Computed values

Ta₂TiW₃Mo₁₀ [Pmmm] by MACE-MPA-0 (machine-learned potential) => transverse speed of sound in a polycrystal 3.029 km/s, elastic Debye temperature 400.5 K